DFT results

r2SCAN+rVV10 run on Mg4Se3S (Pmn21), (110) surface, ending in MgSe over MgSe and MgSe, from the bulk band edges finished: ionization energy = 6.61 eV
r2SCAN meta-GGA run on CaY₂O₄ (Pnma), (001) face, terminated by O over O and Ca finished: outward shift δz of outer O atoms with respect to mid-slab = -0.15 Å
r2SCAN meta-GGA run on Ca₂Ga₀.₇₁₄Al₁.₂₈₆O₅ (Ima2), disordered solid solution finished: mean nearest-neighbour Ga–O distance = 1.94 Å, mean nearest-neighbour Al–O distance = 1.87 Å
r2SCAN+rVV10 run on Ba₂SrPt (Cmcm) finished: DOS at the Fermi level (SOC included) = 0.60 per eV per atom
r2SCAN+rVV10 with HSE06 band edges run on VO(PO4) (P4/n), interstitial O (remark: further charges may be stable) finished: (2+/0) level relative to the valence band maximum = 1.36 eV, (2+/0) level's depth below the conduction band minimum = 1.74 eV
HSE06 hybrid DFT run on Ag₂CdGeTe₃Se (Cm), (010) face, terminated by CdGeTeSe over AgTe, from the bulk band edges finished: EA = 4.68 eV
r2SCAN meta-GGA run on TiO₂-II (Pbcn), (001) face, terminated by O over Ti finished: energy of occupied surface states above the valence band maximum = 0.20 eV, direction-averaged surface stress (tensile positive) = 0.4 N/m
r2SCAN meta-GGA run on rock-salt MgO, N substituting for O next to Al substituting for Mg finished: (2+/1+) level relative to the valence band maximum = -0.09 eV, (1+/0) level relative to the valence band maximum = 1.09 eV
HSE06 hybrid DFT run on Rb₈ZrMo₆O₂₄ (C2/m), (010) face, terminated by 2 O over Rb₂O₂, from the bulk band edges finished: ionization energy = 8.01 eV
r2SCAN meta-GGA run on Heusler Co₂ZrSn (Fm3̄m), neutral vacant Zr site, Zr-rich (remark: ends as Co on Zr's site beside a vacancy of Co) finished: ΔE_f = 3.32 eV
r2SCAN with HSE06 band edges run on Y₂S₃ (Pnma), Zr substituting for Y, site 4c at 0.01 0.25 0.19, in the growth that favours it most finished: energy of formation for net charge +1 with the electron chemical potential at the VBM = -1.27 eV, energy of formation for net charge 0 with the electron chemical potential at the VBM = 0.15 eV
r2SCAN with HSE06 band edges run on NaErO₂ (C2/c), Na antisite on the Er site, site 4e at 0 0.31 0.25 (remark: further charges may be stable) finished: number of unpaired non-4f electrons (q = -1) = 1, number of unpaired non-4f electrons (q = -2) = 0.00
r2SCAN meta-GGA run on defect chalcopyrite ZnGa2Se4 (I-4), (100) surface, ending in half a plane of Se over ZnGa2 finished: energy of occupied surface states above the valence band maximum = 0.65 eV, direction-averaged surface stress (tensile positive) = 0.0 N/m
r2SCAN+rVV10 run on Ba₄IrPt (C2/c) finished: exfoliation energy = 32.0 meV Å⁻², E_exf per atom = 151 meV atom⁻¹, N(E_F) of the monolayer = 0.68 per eV per atom, single-layer work function Φ = 2.45 eV, layer thickness between outermost atomic planes = 6.68 Å
r2SCAN with HSE06 band edges run on RbSmO2 (R-3m), O vacancy (remark: further charges may be stable; 4f levels left out) finished: (2+/1+) level relative to the valence band maximum = 2.69 eV, (2+/1+) level's depth below the conduction band minimum = 2.24 eV, (1+/0) level relative to the valence band maximum = 4.22 eV, donor ionization energy (1+/0) = 0.71 eV
r2SCAN meta-GGA run on Ag₆SiO₄(SeO₄) (I4₁/amd), neutral vacant Si site, Si-rich finished: defect formation energy (no ionic relaxation) = 14.63 eV, change in total magnetization = 0.0 Bohr magnetons
HSE06 hybrid DFT run on monoclinic HfO₂, Zr substituting for Hf next to Mg substituting for Hf (remark: the host may rearrange around Mg_Hf–Zr_Hf(+1); a lower state of Mg_Hf–Zr_Hf(+1) may be missing; the host may rearrange around Mg_Hf(+2)) finished: E_bind (> 0 is attractive) for Fermi level at the host's own trapped hole's level = 0.16 eV
r2SCAN with HSE06 band edges run on barite-type SrSO₄, F substituting for O, site 4c at 0.2 0.25 0.54, in the growth that favours it most finished: energy of formation for net charge +1 with the electron chemical potential at the VBM = -2.08 eV, energy of formation for net charge 0 with the electron chemical potential at the VBM = 1.20 eV, energy of formation for net charge -1 with the electron chemical potential at the VBM = 4.79 eV
HSE06 hybrid DFT run on Ba₂PtO₃ (Immm), (101) face, terminated by Ba over O, from the bulk band edges (remark: The ionisation energy lies outside the usual range, so it may be wrong) finished: ionization energy = 2.41 eV
r2SCAN with HSE06 band edges run on SrO₂ (Pnma), F substituting for O, site 4c at 0.37 0.25 0.57 (remark: further charges may be stable) finished: number of unpaired electrons per defect of charge 0 = 1, number of unpaired electrons per defect of charge -1 = 0.00
r2SCAN+rVV10 with HSE06 band edges run on GeSiS₃ (P2₁/c), Al substituting for Si (remark: further charges may be stable) finished: acceptor ionization energy (0/1-) = 0.64 eV, (0/1-) level's depth below the conduction band minimum = 2.26 eV
r2SCAN with HSE06 band edges run on Hf3TiO8 (I-42m), Ni on Hf's site, site 4d at 0 0.5 0.25 finished: zero-phonon line for electron capture in charge state -1 = 3.10 eV, E_rel (e⁻ capture at q = -1) = 1.13 eV, mean phonon energy ħω for electron capture at q = -1 = 56 meV, lower limit on the Huang–Rhys factor for electron capture by a center of charge -1 = 20.1, classical NMP barrier (e⁻ capture, initial charge state -1) = 0.86 eV, luminescence peak if a centre of charge -1 captures an electron radiatively = 1.97 eV
r2SCAN+rVV10 run on MgCd₃Te₄ (Amm2), small hole polaron (remark: no self-trapped carrier was found) finished: self-trapping energy = 0.00 eV
r2SCAN+rVV10 with HSE06 band edges run on K₃Ag₃As₂ (R3̄m), vacant As site finished: 300 K emission peak width (FWHM) for capture of a VBM hole by the 0 charge state = 0.23 eV